Computed values

The (10-11) surface of TaMo5HTe8 (P31) (slab: large) was studied in RPBE, where its adsorption energy of OH by RPBE equals -0.73 eV.